DFT results

Zr2GeSiO8 (I-4) by DFT-PBEsol => atomic volume 10.1 Å^3/atom
In3GaScAlN6 (Cm) by DFT (LDA) (remark: doubtful: it includes the strain energy of another functional's geometry) => enthalpy of formation -0.75 eV per atom
InGa3Al4O12 (R3) by MACE-MPA-0 (machine-learned potential) => compression modulus 205 GPa
Zr2Sn2S3Se5 (P1), neutral Zr vacancy (V_Zr) (next to 2 S and 4 Se), periodic cell with 24 atoms by HSEsol => calculated max. energy gap near E_F 1.202 eV, calculated HOMO-LUMO energy gap ΔE_HL 1.202 eV